DFT results

wurtzite AlN in P63mc, Zn on Al's site next to a vacancy of Al, charge -1, spin 3/2, about Cs symmetry, nucleus: Al with 4 N at 1.83 to 1.90 Å, 3.86 Å from the atom with the most spin, mean of 2 alike | PBEsol on HSE06 geometries | quadrupole coupling eQVzz/h of ²⁷Al: -6.36 MHz | net spin on the atom (in its Voronoi cell): 0.005 electrons
otherwise clean GaN(10-10) with one Mg placed in the nearest top site of like kind that is not bonded to the site, reaction H* + H* → H2(g) (recombinative desorption) at two bonded surface atoms (Ga-H and N-H), 1.32 nm² cell | r²SCAN+rVV10 | Bader charge of the reacting Ga atom at the transition state: 1.63 e | Bader charge of the reacting N atom at the transition state: -1.61 e
the gas-phase protolysis MoO2(acac)2 + N2H4 → MoO2(NH2NH)(acac) + Hacac, Hacac: acetylacetone (enol), acac: acetylacetonate | transition-state theory with Eckart tunneling on r²SCAN-D4//ωB97X-D3(BJ) (remark: the same calculation in ωB97M-V missed its lab check on rates) | log10 of the rate constant in cm³ molecule⁻¹ s⁻¹ (100 °C, high-pressure limit): -16.4 | log10 of the rate constant in cm³ molecule⁻¹ s⁻¹ (200 °C, high-pressure limit): -16.0 | log10 of the rate constant in cm³ molecule⁻¹ s⁻¹ (300 °C, high-pressure limit): -15.8 | log10 of the rate constant in cm³ molecule⁻¹ s⁻¹ (400 °C, high-pressure limit): -15.6
nitrogen substituting for oxygen together with added hydrogen near the amorphous Al2O3/amorphous InGa3Zn2O8 interface, 0.2 Å into the amorphous InGa3Zn2O8 from interface 1 | HSE06 hybrid DFT (remark: one site in one model; a metastable level; the glass itself may hold the carrier; the passivant doesn't stay bonded at the defect; includes a wider rearrangement of the stack; its depth differs with its charge; this method missed its lab check) | transition level above valence band of amorphous InGa3Zn2O8 (+2/+1): 2.14 eV
amorphous-phase In2O3, O atom (bonded to 3 In; to 4 In without the defect; 3.49 Å from the defect) at interstitial H (charge -1; as a hydroxyl; nearest metals In at 2.5 Å, In at 2.6 Å, In at 2.8 Å, In at 2.9 Å and In at 3.3 Å) | LAK on r²SCAN geometries (remark: such values missed their lab check; a learned potential made the glass; it may ionize in a larger cell; metals trap two of the electrons, and in HSE06 such forms are almost never as stable as charge +1) | quadrupole coupling C_Q of ¹⁷O: 4.32 MHz
pristine (111) facet of Pt, ordered monolayer of the phosphonic acid C6H7O3P (R-PO(OH)2 → RPO3H* + ½ H2, R = phenyl) | rev-vdW-DF2 (remark: this kind of calculation missed its lab check; at one density or more, includes a rearrangement of the surface) | packing density with the lowest energy per molecule (out of 3.75, 4.28 and 5): 3.75 molecules/nm²
bare (110) surface of RuO2, ordered monolayer of the amine C8H19N (R-NH2 → RNH2*, R = octyl), 5.1 molecules per nm², 2 per cell | BEEF-vdW on rev-vdW-DF2 geometries (remark: not checked against measurements; r2SCAN+rVV10's magnetism here may be an artefact; without spin, though the layer may be magnetic) | reaction energy per molecule (from the uncoated surface and the gas, negative if favourable): -1.35 eV
diffusion of subsurface O toward the Ru(0001) surface, the most weakly bound atom of an adsorbed layer of 10.5 O atoms/nm² (6 per cell), with the others left on the surface, from its most stable site 2.15 to 4.3 Å deep to that up to 2.15 Å deep | rev-vdW-DF2 + harmonic transition-state theory (remark: not checked against measurements) | log10 of the rate constant in s⁻¹ (200 °C): -0.3 | log10 of the rate constant in s⁻¹ (300 °C): 2.1 | log10 of the rate constant in s⁻¹ (400 °C): 3.8
indium diffusion along the CSL heterointerface of Cu(111) and Ru(0001), matched at 13:12 surface cells, rotated by 16.1°, Ru strained by -2.7% and -2.7% | DFT (PBEsol) (remark: the same calculation in r2SCAN missed its lab check; an idealized interface) | activation energy including any defect formation (along [-101]): 1.58 eV | activation energy including any defect formation (along [1-21]): 1.58 eV | activation energy in the easiest direction minus the bulk's: -0.22 eV | activation energy in the easiest direction minus the bulk's, plus the segregation energy: -0.51 eV
SiBrCl* → SiCl* + Br* on Si-terminated ZrSi2(021) (c < a < b) | harmonic transition-state theory on r²SCAN+rVV10//rev-vdW-DF2 (remark: the same calculation in rev-vdW-DF2 missed its lab check on barriers) | log10 of the forward rate constant in s⁻¹ (200 °C): 8.7 | log10 of the forward rate constant in s⁻¹ (300 °C): 9.4 | log10 of the forward rate constant in s⁻¹ (400 °C): 9.9 | log10 of the backward rate constant in s⁻¹ (300 °C, per site at unit coverages): 0.8
BH3* → BH2* + H* on Rh(111) precovered with 11.9 F/nm², 1.01 nm² cell | rev-vdW-DF2 (remark: this method missed its lab check on clean surfaces' barriers; any barrier to entering the layer is left out) | energy of the transition state relative to the gas-phase reactant: -0.75 eV
Si-N bond breaking by H2O, with assistance from H3PO4, in the water-solvated Si(OH)3-N(CH3)SiH3 cluster model of SiCN, 3 further explicit waters, etchant at 1 mol/L, associative path | r²SCAN-D4/SMD//B3LYP-D4 (remark: this method missed its lab check; in ωB97M-V/SMD it lies below a neighboring minimum, so is no barrier from that side) | Gibbs energy of the second transition state relative to the separated reactants (H transfer, 25 °C): 2.1 kJ/mol | Gibbs energy of the third transition state relative to the separated reactants (Si-N breaks, 25 °C): 11.0 kJ/mol
GaP, Si-for-P substitution, net spin 1 μB at charge 0 and 0 μB at charge -1 | HSE06 hybrid DFT | transition level above valence band (0/-1): 0.19 eV | transition level below conduction band (0/-1): 2.06 eV; vs experiment: GaP (F-43m): defect level above the valence band = 0.21 eV (for Si, acceptor); GaP (zincblende, F-43m): defect level above the valence band = 0.21 eV (for Si, shallow acceptor, P site)
adsorbed Mn monomer on compressively strained Mo(110) (1.5%, biaxial) | RPBE (remark: not checked against measurements) | hopping diffusion barrier in the easiest direction: 0.254 eV
the aqueous cleavage of the Si-O bond of Si(C6H5)(OH)2-OSiH3 (a cluster model of a low-k film or a silane's monolayer) by H3PO4, 3 further explicit waters, etchant at 1 mol/L, associative path | ωB97M-V/C-PCM//B3LYP-D4 (remark: this method missed its lab check) | Gibbs energy barrier at 25 °C (largest rise from the reactants or any minimum reached first): 71.5 kJ/mol | log10 of the Eyring rate per bond in s⁻¹ (25 °C, 1 mol/L of etchant): 0.3
polar orthorhombic ZrO2 (space group Pca2₁), (011) film at +2% biaxial strain, uniform polarization reversal through the tetragonal structure | DFT-LDA (remark: the same calculation in r2SCAN+rVV10 missed its lab check; real films switch at far lower fields) | intrinsic coercive field from the path's steepest slope (forward): 10.8 MV/cm | intrinsic coercive field from the path's steepest slope (backward): 10.9 MV/cm
amorphous In-Ga-Zn-O (In:Ga:Zn = 10:1:1), random O atom, defect-free | LAK with a full core hole on r²SCAN geometries (remark: such values missed their lab check; a learned potential made the glass) | centroid of the O K-edge absorption (over 528 to 548 eV, with 1 eV broadening, calibrated to ZnO's measured peak, mean over the 6 sites where it's bonded to 3 In and 1 Zn): 538.27 eV | centroid of the O K-edge absorption (over 528 to 548 eV, with 1 eV broadening, calibrated to ZnO's measured peak, mean over the 19 sites where it's bonded to 4 In): 538.22 eV
hydroxylated α-cristobalite SiO2(101) (single silanols, 4.9 OH/nm²), surface O atom (bonded to H and Si, and to Ta of the adsorbate; donating an H bond to O; 0.2 Å below the adsorbate-free surface's top heavy atom) beside intact adsorbed TaBr5, coverage 0.61 per nm² | HSE06 ΔSCF on r²SCAN+rVV10 geometries (remark: its lab check passed, but had no case like this) | core-level O 1s binding energy (from the vacuum level of the adsorbate-free surface, calibrated to one measured line): 539.09 eV | core-level O 1s binding-energy shift (relative to the substrate's own line): 1.14 eV
bare hexagonal La2O3(0001), ordered monolayer of the alcohol C4H10O (R-OH → RO* + H*, R = butyl, H* on a surface anion), 2.99 molecules per nm², 2 per cell | rev-vdW-DF2 (remark: includes a rearrangement of the surface) | number of gauche bonds in the tails: 0 per cell | mean number of bonds to the surface: 3 per molecule | mean bond length from the molecule's O to the surface's La: 2.61 Å
GaN, Mg-for-Ga substitution adjacent to a S-for-N substitution, charge 0, atom: Mg with 3 N at 1.99 Å and 1 S at 2.36 Å, part of the defect | r²SCAN ΔSCF (remark: such values missed their lab check, which had only other elements; the frozen core may make Mg's shifts 10 to 20% too large) | core-level Mg 2p binding-energy shift (relative to Mg on Ga's site at charge -1): 0.66 eV | initial-state part of the Mg 2p shift (relative to Mg on Ga's site at charge -1): 0.72 eV | final-state (screening) part of the Mg 2p shift (relative to Mg on Ga's site at charge -1): -0.06 eV
amorphous Ga2O3, Ga atom (bonded to 4 O; to 5 O without the defect; 2.10 Å from the defect) at an O vacancy (charge +2; the missing O was bonded to 3 Ga; nearest metals Ga at 1.7 Å, Ga at 2.1 Å, Ga at 2.8 Å, Ga at 3.1 Å and Ga at 3.6 Å) | r2SCAN meta-GGA (remark: not checked against measurements; a learned potential made the glass; includes a lasting rearrangement of the glass; without the cell's charged background, about 0.2 eV higher per unit of positive charge; with the core hole its sign may differ) | initial-state Ga 1s binding-energy shift (relative to its element's mean in the defect-free film): 0.23 eV | initial-state Ga 1s binding-energy shift (relative to the same atom without the defect): 0.59 eV
HfZrO4 in Pc, Ta-for-Hf substitution, polar orthorhombic phase, Hf and Zr in alternate (001) planes, charge 0, spin 1/2, about C1 symmetry, nucleus: O with 1 Ta at 2.09 Å, 2 Zr at 2.14 to 2.25 Å and 1 Hf at 2.28 Å, 2.09 Å from the atom with the most spin | DD-PBE0 on HSE06 geometries | isotropic ¹⁷O hyperfine coupling a: 2.29 MHz | axial ¹⁷O hyperfine coupling b (A∥ = a + 2b): -2.45 MHz | quadrupole coupling eQVzz/h of ¹⁷O: -1.65 MHz | net spin on the atom (in its Voronoi cell): 0.025 electrons
Si DB (back bonds: 2 Ge, 1 Si) near the HfO2/SiO2/Si0.75Ge0.25(001) interface (Si0.75Ge0.25 pseudomorphic to Si), 0.6 Å into the Si0.75Ge0.25 from interface 4, the lower (001) face of Si0.75Ge0.25 against SiO2, total charge 0, reaction: Si-H + H2O → Si-OH + H2 | r²SCAN + transition-state theory with a kT/h prefactor (remark: one path at one site in one model; not checked against measurements) | log10 of the zero-point-corrected forward rate per second (at 125 °C): -5.1 | log10 of the zero-point-corrected forward rate per second (at 400 °C): 2.5 | log10 of the zero-point-corrected reverse rate per second (at 125 °C): -8.9 | log10 of the zero-point-corrected reverse rate per second (at 400 °C): 0.3
hexagonal MoP in P-6m2, Os interstitial | optB86b-vdW on r²SCAN geometries (remark: not checked against measurements) | solution energy (against bulk Os): 6.61 eV